the gas-phase dissociative electron attachment e⁻ + AlMe2(SiMe3) → AlMe(SiMe3)⁻ + CH3 was studied in PBE0-D3(BJ)//ωB97X-D3(BJ) (remark: not checked against measurements), where its thermodynamic threshold (T = 0 K) equals 2.32 eV. dissociative ionization of gas-phase SbHF by electron impact to give SbF⁺ + H + 2e⁻ was studied in ωB97M-V//ωB97X-D3(BJ) (remark: not checked against measurements), where its thermodynamic threshold (T = 0 K) equals 11.13 eV. Within PBE0-D3(BJ)//ωB97X-D3(BJ), dissociative ionization of gas-phase PO2Br by electron impact to give POBr⁺ + O + 2e⁻ (remark: not checked against measurements) is found to have a thermodynamic threshold (T = 0 K) of 15.40 eV. the gas-phase dissociative electron attachment e⁻ + Al(OEt)2 → Al(OEt) + OEt⁻ was studied in ωB97M-V//ωB97X-D3(BJ) (remark: not checked against measurements), where its thermodynamic threshold (T = 0 K) equals 0.90 eV. the gas-phase dissociative ionization e⁻ + pyrazine → C4H3N2⁺ (SMILES [c]1cnccn1) + H + 2 e⁻ was studied in ωB97M-V//ωB97X-D3(BJ), where its thermodynamic threshold (T = 0 K) equals 12.63 eV. Within B2GP-PLYP-D3(BJ)//ωB97X-D3(BJ), the gas-phase dissociative ionization e⁻ + SiH(OEt) → Si(OEt) + H⁺ + 2 e⁻ (remark: not checked against measurements) is found to have a thermodynamic threshold (T = 0 K) of 16.66 eV. Within B2GP-PLYP-D3(BJ)//ωB97X-D3(BJ), the gas-phase dissociative ionization e⁻ + As(iPr)Cl2 → AsCl2⁺ + iPr + 2 e⁻ (remark: not checked against measurements) is found to have a thermodynamic threshold (T = 0 K) of 11.10 eV. Within ωB97M-V//ωB97X-D3(BJ), the gas-phase dissociative electron attachment e⁻ + SiF3(OSiMe3) → SiF2(OSiMe3) + F⁻ (remark: not checked against measurements) is found to have a thermodynamic threshold (T = 0 K) of 3.75 eV. the gas-phase dissociative electron attachment e⁻ + GeMe(OMe) → GeMe + OCH3⁻ was studied in CCSD(T)//ωB97X-D3(BJ) (remark: not checked against measurements), where its thermodynamic threshold (T = 0 K) equals 2.40 eV. Within CCSD(T)//ωB97X-D3(BJ), the gas-phase ion-pair formation e⁻ + BMe2(NH3) → BMe2⁻ + NH3⁺ + e⁻ (remark: not checked against measurements) is found to have a thermodynamic threshold (T = 0 K) of 10.79 eV. the gas-phase dissociative electron attachment e⁻ + NI3 → NI2 + I⁻ was studied in r2SCAN-D4//ωB97X-D3(BJ) (remark: not checked against measurements), where its thermodynamic threshold (T = 0 K) equals -2.27 eV. the gas-phase dissociative electron attachment e⁻ + InEt2(hmds) → InEt2 + hmds⁻ (hmds: bis(trimethylsilyl)amido) was studied in r2SCAN-D4//ωB97X-D3(BJ) (remark: not checked against measurements), where its thermodynamic threshold (T = 0 K) equals 0.92 eV. Within B2GP-PLYP-D3(BJ)//ωB97X-D3(BJ), electron-induced heterolytic cleavage of gas-phase GaS into the Ga cation and the S anion (remark: not checked against measurements) is found to have a thermodynamic threshold (T = 0 K) of 7.51 eV. the gas-phase ion-pair formation e⁻ + IrOF → IrF⁺ + O⁻ + e⁻ was studied in r2SCAN-D4//ωB97X-D3(BJ) (remark: not checked against measurements; includes a large, rough spin-orbit shift), where its thermodynamic threshold (T = 0 K) equals 14.05 eV. Within ωB97M-V//ωB97X-D3(BJ), the gas-phase ion-pair formation e⁻ + isoprene → CH3C(CH2)CCH2⁺ + H⁻ + e⁻ (parent molecule: 2-methyl-1,3-butadiene) (remark: not checked against measurements) is found to have a thermodynamic threshold (T = 0 K) of 10.67 eV. Within PBE0-D3(BJ)//ωB97X-D3(BJ), the gas-phase dissociative electron attachment e⁻ + Hf(NMe2)4 → Hf(NMe2)3 + NMe2⁻ (remark: not checked against measurements) is found to have a thermodynamic threshold (T = 0 K) of 3.55 eV. Within ωB97M-V//ωB97X-D3(BJ), dissociative ionization of gas-phase Si(CF3)Cl2 by electron impact to give Si(CF3)Cl⁺ + Cl + 2e⁻ (remark: not checked against measurements) is found to have a thermodynamic threshold (T = 0 K) of 12.63 eV. the gas-phase ion-pair formation e⁻ + PhEt → Ph⁻ + C2H5⁺ + e⁻ (parent molecule: ethylbenzene) was studied in B2GP-PLYP-D3(BJ)//ωB97X-D3(BJ) (remark: not checked against measurements), where its thermodynamic threshold (T = 0 K) equals 11.33 eV. the gas-phase dissociative ionization e⁻ + TaCl4(NEt2) → TaCl3(NEt2) + Cl⁺ + 2 e⁻ was studied in B2GP-PLYP-D3(BJ)//ωB97X-D3(BJ) (remark: not checked against measurements), where its thermodynamic threshold (T = 0 K) equals 16.79 eV. the gas-phase dissociative ionization e⁻ + SiEtCl3 → SiCl3⁺ + C2H5 + 2 e⁻ was studied in ωB97M-V//ωB97X-D3(BJ) (remark: not checked against measurements), where its thermodynamic threshold (T = 0 K) equals 11.68 eV. Within B2GP-PLYP-D3(BJ)//ωB97X-D3(BJ), the gas-phase ion-pair formation e⁻ + BH(CO) → BH⁻ + CO⁺ + e⁻ (remark: not checked against measurements) is found to have a thermodynamic threshold (T = 0 K) of 15.88 eV. Within B2GP-PLYP-D3(BJ)//ωB97X-D3(BJ), the gas-phase ion-pair formation e⁻ + ZrCp2 → ZrCp⁺ + Cp⁻ + e⁻ (remark: not checked against measurements) is found to have a thermodynamic threshold (T = 0 K) of 8.59 eV. the gas-phase dissociative electron attachment e⁻ + Ge(O)Me → GeO⁻ + CH3 was studied in ωB97M-V//ωB97X-D3(BJ) (remark: not checked against measurements), where its thermodynamic threshold (T = 0 K) equals 0.31 eV. Within r2SCAN-D4//ωB97X-D3(BJ), the gas-phase dissociative ionization e⁻ + GaFBr2 → GaBr2⁺ + F + 2 e⁻ (remark: not checked against measurements) is found to have a thermodynamic threshold (T = 0 K) of 12.99 eV. the gas-phase dissociative ionization e⁻ + GaCl2(NMe2) → GaCl2⁺ + NMe2 + 2 e⁻ was studied in B2GP-PLYP-D3(BJ)//ωB97X-D3(BJ) (remark: not checked against measurements), where its thermodynamic threshold (T = 0 K) equals 11.35 eV. the gas-phase dissociative ionization e⁻ + ZnCl(OPh) → Zn(OPh)⁺ + Cl + 2 e⁻ was studied in r2SCAN-D4//ωB97X-D3(BJ) (remark: not checked against measurements; a ground state's spin is unsure), where its thermodynamic threshold (T = 0 K) equals 11.91 eV. the dissociative (e,2e) ionization of gas-phase AlH(NH2) to NH2⁺ and neutral AlH was studied in CCSD(T)//ωB97X-D3(BJ) (remark: not checked against measurements), where its thermodynamic threshold (T = 0 K) equals 14.18 eV. ion-pair production in the gas phase (e + IrH(PF3)4 → IrH(PF3)3⁺ + PF3⁻ + e) was studied in r2SCAN-D4//ωB97X-D3(BJ) (remark: not checked against measurements), where its thermodynamic threshold (T = 0 K) equals 10.47 eV. dissociative ionization of gas-phase NbH4 by electron impact to give NbH3⁺ + H + 2e⁻ was studied in r2SCAN-D4//ωB97X-D3(BJ) (remark: not checked against measurements), where its thermodynamic threshold (T = 0 K) equals 10.81 eV. Within PBE0-D3(BJ)//ωB97X-D3(BJ), the gas-phase dissociative electron attachment e⁻ + SiMe3(OH) → SiMe3⁻ + OH (remark: not checked against measurements) is found to have a thermodynamic threshold (T = 0 K) of 4.63 eV. Within B2GP-PLYP-D3(BJ)//ωB97X-D3(BJ), the gas-phase ion-pair formation e⁻ + Ni(allyl)2 → Ni(allyl)⁺ + allyl⁻ + e⁻ (remark: not checked against measurements) is found to have a thermodynamic threshold (T = 0 K) of 9.74 eV. Within CCSD(T)//ωB97X-D3(BJ), electron-impact dissociative attachment of MgHCl gas forming MgH and Cl⁻ (remark: not checked against measurements) is found to have a thermodynamic threshold (T = 0 K) of 1.37 eV.